1. Nb4PbCaBa2O12 [No. 139]: DFT (PBE) (remark: doubtful: it includes the strain energy of another functional's geometry) energy of mixing from BaCaNb2O6 and BaPbNb2O6 in the P4/mmm structure 1.364 meV/atom